DFT results

r2SCAN+rVV10 gives TeSe2 in Ama2 a volume of 34 Å³/atom.
r2SCAN predicts that Sc2SnGe in C2/m has a density of 5.25 g/cm³, an energy above competing phases of 59 meV/atom, a cohesive energy of 4.54 eV/atom and a states at Fermi level of 0.39 per eV per atom.
r2SCAN+U predicts that Ca3Mg2Fe(CO3)6 in P-1, triclinic has a largest atomic moment of 3.48 μB, a magnetisation of 0.00 T and a lead of parallel spins over the best other order of -1 meV per magnetic atom.
r2SCAN gives Ge2ON2 in Pmma, orthorhombic a net magnetic moment of 0.0 μB/atom.
r2SCAN predicts that CuW2O6 in R32 has a net magnetic moment of 0.0 μB/atom.
r2SCAN predicts that Ni3PdSb3 in P63mc has a net magnetic moment of 0.0 μB/atom.
r2SCAN predicts that GdZrO4 in P21/c has a density of 7.06 g/cm³, an energy above competing phases of 180 meV/atom and a cohesive energy of 6.79 eV/atom.
r2SCAN+rVV10 gives HgGeTe2 in R-3m, rhombohedral a shear modulus of 18 GPa and a Young's modulus of 49 GPa.
r2SCAN+rVV10 predicts that scandium thiophosphate in C2/m, monoclinic has a bulk modulus of 24 GPa.
r2SCAN predicts that platinum gallium silicide (PtGaSi2) in R-3m, rhombohedral has a volume of 18 Å³/atom.
r2SCAN gives LaCmAu2 in Pmmn a formation energy of -0.9 eV/atom.
r2SCAN+U+rVV10 predicts that titanium tin oxide (TiSnO2) in R-3m, rhombohedral has a largest atomic moment of 0.32 μB, a magnetisation of 0.08 T, a size of the spin polarisation at Fermi level of 83 % and a lead of parallel spins over the best other order of 6 meV per magnetic atom.
r2SCAN predicts that intermetallic SrNi5 in Pnma, orthorhombic has a bulk modulus of 109 GPa.
r2SCAN+rVV10 gives CsBiSe2 in R-3m a calculated band gap of 1.4 eV.
r2SCAN gives Co3Pt7 in C2/m a shear modulus of 96 GPa and a Young's modulus of 255 GPa.
r2SCAN+rVV10 gives LaTiSbS6 in Cmc2_1, orthorhombic a formation energy of -1.1 eV/atom.
r2SCAN+rVV10 gives lanthanum lutetium telluride (LaLuTe3) in Pnma, orthorhombic a formation energy of -1.7 eV/atom.
r2SCAN+U+rVV10 gives Fe7O7(OH)5 in Cm, monoclinic a volume of 10 Å³/atom.
r2SCAN gives calcium lanthanum nitride (Ca3La2N4) in P-1, triclinic a density of 4.32 g/cm³, an energy above competing phases of 39 meV/atom and a cohesive energy of 4.87 eV/atom.
HSE06 predicts that calcium manganese niobium oxide (Ca2MnNbO6) in P1, triclinic has a calculated band gap of 0.1 eV.
r2SCAN+U+rVV10 gives LiV2OF7 in P-4c2, tetragonal a net magnetic moment of 0.0 μB/atom.
r2SCAN predicts that NaAl(SeO4)2 in C2/m, monoclinic has a net magnetic moment of 0.0 μB/atom.
r2SCAN+rVV10 predicts that CsMn2SbBr2 in P222, orthorhombic has a net magnetic moment of 0.0 μB/atom.
r2SCAN+U predicts that MnCrOF2 in P1 has a calculated band gap of 2.1 eV.
r2SCAN predicts that a (0 1 0)-oriented antimony trifluoride surface in Ama2, orthorhombic has a surface energy of 0.2 J/m2.
r2SCAN gives intermetallic Y5FeRu in Cc, monoclinic a net magnetic moment of 0.0 μB/atom.
r2SCAN+rVV10 predicts that RhO(OH) in R3m has a formation energy of -1.0 eV/atom.
r2SCAN predicts that intermetallic TiMoPt2 in P4/nmm, tetragonal has a density of 14.31 g/cm³, an energy above competing phases of 105 meV/atom, a cohesive energy of 6.05 eV/atom and a states at Fermi level of 0.85 per eV per atom.
r2SCAN predicts that Na4CdOF4 in I4/mmm, tetragonal has a volume of 12 Å³/atom.
r2SCAN gives gallium zirconium molybdenum nitride (GaZr2MoN5) in P-1, triclinic a formation energy of -1.1 eV/atom.
r2SCAN+rVV10 predicts that In3SbS4 in R-3m, rhombohedral has a net magnetic moment of 0.0 μB/atom.
r2SCAN gives intermetallic TiVPt2 in I4/mmm, tetragonal a bulk modulus of 215 GPa.